First-principles data

Q: What does DFT-r2SCAN give for Ca₃NaS₃Si (No. 217)?
A: The incompressibility is 47 GPa.

Q: What does DFT-r2SCAN give for Au₈Ge₄Mg₉PtSn₅ (No. 119)?
A: The incompressibility is 82 GPa.

Q: What does DFT-r2SCAN give for Ni₂Y₅ (No. 15)?
A: The incompressibility is 55 GPa.

Task: estimate the r²SCAN+D4 result for ordered Ga₀.₅Al₀.₅IrTe₄ (No. 3).
Answer: incompressibility 54 GPa

Q: What does DFT-r2SCAN give for Th13N14 (R-3m)?
A: The incompressibility is 177 GPa.

Task: estimate the DFT-r2SCAN result for ordered CuIn₀.₅Al₀.₅O₂ (No. 13).
Answer: incompressibility 160 GPa

Q: What does DFT-r2SCAN give for SiO(SO4) (C2/c)?
A: The incompressibility is 131 GPa.

Q: What does DFT-r2SCAN give for C₁₇Si₁₅ (No. 111)?
A: The incompressibility is 233 GPa.

Task: estimate the DFT-r2SCAN result for PtGe₂ (platinum digermanide) (No. 225).
Answer: incompressibility 130 GPa

Task: estimate the DFT-r2SCAN result for Al₃NiSi₂Y₃ (No. 189).
Answer: incompressibility 98 GPa

Q: What does DFT-r2SCAN give for Fe2VAl (R3m)?
A: The incompressibility is 236 GPa.

Task: estimate the r²SCAN+rVV10 result for Hf₃Se₂Si₄ (No. 139).
Answer: incompressibility 102 GPa